Computed values

crystal	space group	system	theory	remark	result
Ta2PdSe6	C2/m	neutral Ta_Pd center, cell size N_atoms = 45	r2SCAN+rVV10	-	mean outward relaxation of the nearest neighbours around the defect 0.070 Å; maximum change in position of a host atom 0.333 Å
Ga2AlPSb2	I-4m2	neutral v_Al center, 30-atom cell, chemical potentials of the pure elements	r2SCAN+D3(BJ)-ATM	doubtful: it includes the strain energy of another functional's geometry	defect formation energy 2.4 eV
Sc4SiPS2	I-4m2	-	r2SCAN	-	atomic volume 19 A^3/atom
GeO	Pmn21	-	HSE06	-	calculated electronic band gap 1.6 eV
Li4Sr2AsPH2	Amm2	-	PBEsol	-	calculated density 3.173 g/cm3; mean nearest-neighbor separation 2.206 Å; unit-cell edge length a 7.160 Å; unit cell dimension b 4.149 Å; cell length c 10.96 Å; mean nearest-neighbour (NN) distance of arsenic for a coordination number of 6 2.566 Å
YCuSe2	P21/c	neutral Li_i center, cell size N_atoms = 32	HSE06	-	calculated widest gap in the density of states around E_F 1.615 eV; calculated energy gap between occupied and unoccupied states 0.000 eV
In2Ga6AsSb7	P1	Mg substituting for In (site 2 of 2), 1 in 6	r2SCAN+D3(BJ)-ATM+SOC	doubtful: it includes the strain energy of another functional's geometry	substitution energy -0.1 eV
Cu2Ag7	P-31m	-	PBEsol	-	elastic stiffness c33 201.7 GPa; elastic stiffness c44 30.96 GPa; Voigt-Reuss-Hill Poisson ratio ν_VRH 0.377; polycrystalline longitudinal sound velocity 4.051 km/s; transverse elastic wave velocity in the polycrystal 1.800 km/s; Debye temperature from elastic wave velocities 242.1 K
Sc3NiZn2	P2/m	-	MACE-MPA-0 (machine-learned potential)	-	incompressibility 76 GPa
Ta10Nb2Ru3	Cm	-	MACE-MPA-0 (machine-learned potential)	-	atomic volume 17 A^3/atom
Ga2AlAs3 (100)	C2	film 12.0 angstroms in thickness	r2SCAN	-	electron affinity χ 4.0 eV
Ta2WC3 (001)	I4/mmm	film 13.2 angstroms in thickness	LDA	doubtful: it includes the strain energy of another functional's geometry	surface energy per unit area 1.7 J/m2
Rb2AuBi	Cmcm	Pt_Au center, 1 of 8 replaced	r2SCAN	-	substitution energy 0.8 eV
BaNiO2 (100)	Cmcm	film 5.6 angstroms in thickness	GAM	-	electron affinity χ 2.1 eV
Mo3VS3Te5	P1	Ta_Mo center (site 1 of 3), 1 of 6 replaced	r2SCAN+rVV10	-	unit-cell edge length a 3.431 Å; unit cell dimension b 5.949 Å; cell length c 13.72 Å; mean dopant–neighbour distance over the 6 closest atoms 2.609 Å; change in average atomic volume 0.761 %
Ga4AlP4As	I-4m2	-	mBEEF	doubtful: it includes the strain energy of another functional's geometry	ΔE_f -0.5 eV per atom
Mn4CuS8	F-43m	(001) surface, 9.2 Å film	r2SCAN	not the ground state	N(E) within ~0.2 eV of E_F 0.222 states/eV per atom; spin polarization P close to the Fermi level 97.19 %; maximum local spin moment 3.543 μB
MnCr2S4	P-1	neutral v_Cr center, cell size N_atoms = 28	r2SCAN	doubtful: the moment doesn't fit the electron count, so bands are partly filled on this k-mesh	calculated widest gap in the density of states around E_F 0.355 eV; calculated energy gap between occupied and unoccupied states 0.000 eV
Cu6Al	R-3m	(11-20) surface, 3.9 Å film	r2SCAN	-	surface energy per unit area 1.7 J/m2
Sc4Pt2AuAg (11-20)	R-3m	film 7.0 angstroms in thickness	r2SCAN+SOC	-	calculated electronic band gap 0.0 eV
MnNi3Ga (010)	C2/c	film 12.9 angstroms in thickness	r2SCAN	-	N(E) within ~0.2 eV of E_F 0.626 states/eV per atom; spin polarization P close to the Fermi level -28.61 %; maximum local spin moment 3.609 μB
Be2CuGaTe4	I-42m	-	r2SCAN	-	calculated widest gap in the density of states around E_F 1.095 eV; calculated energy gap between occupied and unoccupied states 1.095 eV
GeSbTe3	R-3	2D slab, 2-layer-thick film	r2SCAN+D3(BJ)	-	cleavage energy E_cl 0.3 J/m2
Nb5WCN5	Cm	neutral v_N center (site 5 of 5), 36-atom cell, chemical potentials of the pure elements	MS1	doubtful: it includes the strain energy of another functional's geometry	defect formation energy 2.5 eV